DFT results

When tetragonal MnFeNi$_{2}$Pt$_{4}$ (#139) is calculated with r2SCAN (remark: doubtful: the cell and its end members may not have kept one structure), the formation energy referenced to the Fm$\bar{3}$m phases of MnFeNi$_{6}$ and MnFePt$_{6}$ is -62.47 meV per atom.